PBEsol run on Fe3Co3Pt2 [No. 69] finished: theoretical density = 12.66 g cm⁻³, average nearest-neighbor distance ⟨d_NN⟩ = 2.571 Å, lattice parameter a = 7.253 Å, b-axis lattice constant = 7.290 Å, length of lattice vector c = 7.290 Å, average distance from the Pt site to its 12 nearest neighbors = 2.573 Å